First-principles data

Within rSCAN, an ultrathin sheet of Pt<sub>3</sub>TeS<sub>2</sub>Se<sub>3</sub> (-2% in-plane biaxial strain) is found to have an ionization potential of 5.8 eV. YAlO3 (R-3c) was studied in RPBE, where its computed direct gap E<sub>g</sub>,dir equals 5.213 eV. Within PBEsol, Hf<sub>6</sub>CoNi<sub>3</sub>Si<sub>6</sub> (#8) is found to have a shortest bond length from Si to its first coordination sphere of 2.242 Å and a maximum first-shell bond length around silicon of 2.906 Å. W<sub>6</sub>C<sub>5</sub> (#12) was studied in PBE, where its E<sub>form</sub> equals 0.1 eV per atom. rutile HfO2 (P42/mnm) (+1% biaxial strain in the (001) plane) was studied in HSE06@PBE, where its computed band gap E<sub>g</sub> equals 5.7 eV. Experimentally, unstrained HfO2 (phase not stated) has a band gap of 5.68 eV. V<sub>2</sub>AuGa (#123) was studied in PBEsol (remark: doubtful), where its density ρ equals 10.65 g/cm³, its average nearest-neighbour interatomic distance equals 2.680 Å, its a-axis lattice constant equals 2.680 Å, its c lattice constant equals 8.002 Å and its ⟨d⟩ from the V site to its 13 NNs equals 2.812 Å. CoZn (#187) (+0.75% biaxial strain parallel to (0001)) was studied in PBEsol, where its atomic volume equals 12 Å³ per atom. Within PBEsol, Nb3ZrN4 (Pm-3m) (remark: doubtful) is found to have a DOS within ~0.2 eV of E<sub>F</sub> of 0.478 states/eV per atom. Within optB88-vdW, KHgCl<sub>3</sub> (#221) (remark: without LO-TO splitting) is found to have a top zone-centre optical mode of 247 cm-1. W<sub>3</sub>SnS<sub>7</sub>Se (#156) was studied in rev-vdW-DF2, where its atomic volume equals 19 Å³ per atom. GeHf<sub>3</sub>O<sub>8</sub> (#5) (+3.38% shear, axes [001] and [010]) was studied in WC, where its CBM effective mass equals 0.81 m0. Within PBEsol, TaVSe<sub>5</sub> (#107) is found to have an a-axis lattice constant of 6.584 Å, a c lattice constant of 11.70 Å, a density ρ of 4.103 g/cm³, an average nearest-neighbour interatomic distance of 2.335 Å, a shortest bond length from Se to its first coordination sphere of 2.286 Å and a maximum first-shell bond length around selenium of 2.456 Å. Within PBEsol, elpasolite Na<sub>2</sub>LiAlH<sub>6</sub> (under uniaxial strain of -2% in the [110] direction) (remark: doubtful) is found to have a CBM effective mass of 0.43 m0. Within r2SCAN, HfZr<sub>3</sub>Se<sub>8</sub> (#12) is found to have a shortest bond length from Zr to its first coordination sphere of 2.673 Å and a maximum first-shell bond length around zirconium of 2.965 Å. Tl<sub>2</sub>Pb<sub>2</sub>CuO<sub>6</sub> (#139) (P = 7.5 GPa) was studied in LDA, where its DOS within ~0.4 eV of E<sub>F</sub> equals 0.121 states/eV per atom. Within LDA, Au<sub>3</sub>Cu<sub>3</sub>Sn<sub>2</sub> (#38) (under uniaxial strain of +3% in the [100] direction) is found to have a computed band gap E<sub>g</sub> of 0.0 eV. Within SevenNet-l3i5 (machine-learned potential), Mn<sub>2</sub>Pd (#164) is found to have an atomic volume of 12 Å³ per atom. MoAg (#65) (-1.2% biaxial strain parallel to (010)) was studied in PW91 (remark: doubtful: it relaxed to a cell whose proportions differ from the given one's by over 8%), where its DOS within ~0.2 eV of E<sub>F</sub> equals 0.739 states/eV per atom, its average band velocity magnitude at E<sub>F</sub> equals 5.304 10⁵ m/s, its elastic strain energy equals 2.793 meV per atom and its mean biaxial stress (tension positive) equals -2.284 GPa. Ta2S5 (I4/mmm) was studied in rSCAN, where its DOS within ~0.2 eV of E<sub>F</sub> equals 0.413 states/eV per atom. Ta<sub>2</sub>WMo<sub>2</sub> (#12) (+1% biaxial strain parallel to (001)) was studied in PBEsol, where its a-axis lattice constant equals 13.21 Å, its unit cell dimension b equals 4.541 Å, its c lattice constant equals 2.754 Å, its density ρ equals 14.97 g/cm³, its average nearest-neighbour interatomic distance equals 2.752 Å and its shortest bond length from Mo to its first coordination sphere equals 2.750 Å. InGa<sub>3</sub>Se<sub>2</sub>S<sub>2</sub> (#156) was studied in LDA+SOC, where its CBM effective mass equals 0.11 m0. Cd<sub>2</sub>Hg<sub>2</sub>Cl<sub>3</sub>I<sub>5</sub> (#25) (+3% biaxial strain parallel to (001)) was studied in PBE+D3(BJ), where its maximum first-shell bond length around cadmium equals 2.822 Å and its strain component in the direction normal to (001) equals -5.919 %. Within r2SCAN+rVV10, MoW (#123) is found to have an atomic volume of 16 Å³ per atom. ZrSi<sub>3</sub>O<sub>8</sub> (#143) (+1.6% strain along [0001], no Poisson relaxation) was studied in r2SCAN, where its elastic strain energy equals 2.104 meV per atom and its uniaxial stress σ (positive in tension) equals 2.643 GPa.